DFT results

When In3Te4 (space group R-3m) is calculated with LDA, the mean density of states in a window of roughly ±0.2 eV centred on EF is 0.224 states/eV per atom.